Computed values

| Compound | Symmetry | Theory | V/N [Å^3/atom] |
|---|---|---|---|
| Li2ScO6Cl | R-3 | MACE-MPA-0 (machine-learned potential) | 9.8 |